Computed values

Q: What does DFT (PBEsol) give for TiVCN (P4/mmm) (+2% uniaxial strain along [001])?
A: The average transverse strain is -0.363 %.

Task: estimate the DFT (PBEsol) result for Sn$_6$Mn$_6$Hf (P6/mmm) (-0.75% uniaxial strain along [0001]).
Answer: average transverse strain 0.139 %

Q: What does DFT (r2SCAN) give for Ru$_2$YP$_2$ (I4/mmm) (-2% uniaxial strain along [001])?
A: The average transverse strain is 0.405 %.

Q: What does DFT (PBEsol) give for CoCaSi$_2$O$_6$ (C2/c) (+2% uniaxial strain along [010])?
A: The average transverse strain is -0.519 %.

Q: What does DFT (PBEsol) give for InScB$_2$O$_6$ (R-3) (-1.2% uniaxial strain along [1-100])?
A: The average transverse strain is 0.433 %.

Q: What does DFT (PBEsol) give for Ga$_5$InAs$_6$ (P3m1) (-2% uniaxial strain along [0001])?
A: The average transverse strain is 0.338 %.

Q: What does DFT (PBE) give for ordered KTa$_{0.5}$Nb$_{0.5}$O$_3$ (P4/mmm) (+2.4% uniaxial strain along [001])?
A: The average transverse strain is -0.362 %.

Q: What does DFT (PBEsol) give for GeSn5 (P3m1) (-1.5% uniaxial strain along [0001])?
A: The average transverse strain is 0.361 %.

Task: estimate the DFT (r2SCAN) result for ordered Hf$_{0.75}$Ti$_{0.25}$O$_2$ (I-42m) (-1.2% uniaxial strain along [110]).
Answer: average transverse strain 0.626 %

Task: estimate the DFT (r2SCAN) result for CdK$_4$P$_2$ (R-3m) (-0.8% uniaxial strain along [11-20]).
Answer: average transverse strain 0.184 %

Q: What does DFT (r2SCAN) give for Li2PtC2 (P-3m1) (-0.5% uniaxial strain along [11-20])?
A: The average transverse strain is 0.292 %.

Task: estimate the DFT (PBE) result for ZnMo$_3$Ta$_3$Ge (R3) (+1.6% uniaxial strain along [0001]).
Answer: average transverse strain -0.527 %

Task: estimate the DFT (PBEsol) result for MoSiC$_2$ (P6$_3$mc) (+1% uniaxial strain along [0001]).
Answer: average transverse strain -0.250 %

Q: What does DFT (PBEsol) give for Li4TaBiNb2O12 (R3) (-3% uniaxial strain along [0001])?
A: The average transverse strain is 0.878 %.

Task: estimate the DFT (PBE) result for Cd$_6$S$_3$Se$_2$Te (P31m) (+3% uniaxial strain along [1-100]).
Answer: average transverse strain -1.053 %

Task: estimate the DFT (PBEsol) result for ordered LiTa$_{0.5}$Nb$_{0.5}$O$_3$ (R3) (-1.5% uniaxial strain along [11-20]).
Answer: average transverse strain 0.345 %